Computed values

At the ωB97X-D3(BJ) level, gaseous Rh(NMe2) (name: (dimethylamido)rhodium) shows an internuclear separation R(Rh–N) of 1.882 Å.